Computed values

compound  symmetry  system  method  remark  mh* (harmonic average over directions) [m_0]
bismuth niobium oxide (BiNbO4)  Pnna, No. 52  -  WC  -  2.169
Li2ZnTiH8  P-1  -  DFT (PBEsol)  doubtful  1.240
Sr2PbMoO6  Fm-3m  at 4.5 GPa  DFT (PBE)  doubtful: the gap is so narrow that the bands may be inverted  0.282
Ga8Te3Se3S2  Pm  -  PBE+D3(BJ)  -  0.211